Compound, Space group, Functional, Result
Fe3Co3Cu4, P3m1, r2SCAN+rVV10, average DOS within approximately ±0.2 eV of the Fermi level 0.696 states/eV per atom; degree of spin polarisation around E_F -59.20 %; largest local spin magnetic moment μ_spin 2.849 μ_B
Ni2Al, I4/mcm, DFT (PBEsol), average DOS within approximately ±0.2 eV of the Fermi level 0.637 states/eV per atom